First-principles data

Ni8InSn2 (Immm), (001) surface, 16.4 Å film
functional: r²SCAN
work function φ: 4.62 eV

intermetallic PtNi$_6$Zn$_2$ (C2/m), (100) slab, 11.3 Å film
functional: GGA-PBEsol
work function φ: 4.51 eV

ScTeSe (Cmcm), (010) slab, 14.5 Å film
functional: GGA-PBEsol
work function φ: 6.03 eV

Y4RhNi (C2/c), (110) surface, 12.4 Å film
functional: GGA-PBEsol
work function φ: 3.35 eV

TaPt2 (I4/mmm), (110) surface, 9.5 Å film
functional: GGA-PBEsol
work function φ: 5.03 eV

intermetallic HfPd$_2$Ag (P4/mmm), (110) slab, 12.0 Å film
functional: r²SCAN+SOC
work function φ: 4.44 eV

HfZr$_2$Se$_3$Te$_3$, isolated sheet
functional: vdW-DF3-opt2
work function φ: 5.19 eV

VRu3 (P63/mmc), (10-10) surface, 9.3 Å film
functional: GGA-PBEsol
work function φ: 4.80 eV

Ti7Co6 (R-3m), (10-11) surface, 8.3 Å film
functional: HSE
work function φ: 3.48 eV

SbSe2, neutral Sb-on-Se antisite in a sheet, 48-atom cell
functional: r²SCAN
remark: doubtful
work function φ: 5.31 eV

HfTi3P2 (I4mm), (100) surface, 3.6 Å film
functional: r²SCAN+SOC
work function φ: 3.62 eV

MnCoGe (manganese cobalt germanide) (P$\bar{6}$2m), (10$\bar{1}$0) slab, 10.5 Å film
functional: r²SCAN
work function φ: 4.24 eV

Rh$_4$NiSi$_2$ (rhodium nickel silicide) (R$\bar{3}$m), (10$\bar{1}$1) slab, 10.3 Å film
functional: HSE
work function φ: 4.33 eV

ZrTiAs$_2$ (zirconium titanium arsenide) (P$\bar{3}$m1), (11$\bar{2}$0) slab, 7.4 Å film
functional: r²SCAN
work function φ: 4.21 eV

VCo5 (Cmmm), (010) surface, 10.5 Å film
functional: r²SCAN
remark: doubtful
work function φ: 4.25 eV

intermetallic Sc$_3$Pd$_2$In$_3$ (P$\bar{6}$2m), (10$\bar{1}$0) slab, 19.2 Å film
functional: HISS
work function φ: 3.67 eV

Fe$_5$Ni$_6$Ge (iron nickel germanide), film with its surfaces parallel to the (001) planes, about 10 Å thick (on the ordered crystal's own axes), with Cr for the outermost Fe
functional: r²SCAN
work function φ: 4.35 eV

La2Pd3Zn6 (P-62m), (10-10) surface, 19.8 Å film
functional: HISS
work function φ: 3.51 eV

Au2Pd3Sn2 (C2/m), (100) surface, 9.0 Å film
functional: SOGGA
work function φ: 4.63 eV

Ca2LaGa6 (P6/mmm), (10-10) surface, 12.7 Å film
functional: r²SCAN
work function φ: 4.10 eV

intermetallic Ag$_4$Cu$_5$, film with its surfaces parallel to the (001) planes, about 12 Å thick ({531} on the underlying cubic axes)
functional: HSE03
work function φ: 4.01 eV

intermetallic Pt$_5$In, film with its surfaces parallel to the (010) planes, about 8 Å thick ({110} on the underlying cubic axes), with Rh for the outermost Pt
functional: HSE
remark: doubtful
work function φ: 4.29 eV

NbPdSi (niobium palladium silicide) (Pnma), (110) slab, 4.9 Å film
functional: r²SCAN
work function φ: 4.53 eV

intermetallic ScRhAu$_2$ (I4/mmm), (100) slab, 7.8 Å film
functional: LDA
work function φ: 4.66 eV

intermetallic HfPd$_2$Cu (I4/mmm), (100) slab, 5.9 Å film
functional: r²SCAN
work function φ: 4.29 eV

intermetallic BaMg$_2$AuAg (I4mm), (100) slab, 6.7 Å film
functional: HSE
work function φ: 3.21 eV

SrPtAl2 (R-3m), (11-20) surface, 10.8 Å film
functional: SOGGA
work function φ: 3.63 eV

intermetallic Ti$_6$Ni$_7$ (R$\bar{3}$m), (10$\bar{1}$1) slab, 12.1 Å film
functional: LDA
work function φ: 4.22 eV

MgZrSb (magnesium zirconium antimonide), film with its surfaces parallel to the (001) planes, about 7 Å thick (on the ordered crystal's own axes), with Zn for the outermost Mg
functional: GGA-PBEsol
work function φ: 4.38 eV

intermetallic TiTaMo$_4$ (Cmmm), (100) slab, 4.4 Å film
functional: GGA-PBEsol
work function φ: 4.55 eV

intermetallic Ni$_2$CuAl$_2$ (P3m1), (11$\bar{2}$0) slab, 4.0 Å film
functional: GGA-PBEsol
work function φ: 4.61 eV

intermetallic Sr$_3$Au$_2$Sn (P4/mmm), (110) slab, 10.7 Å film
functional: HSE12
work function φ: 2.66 eV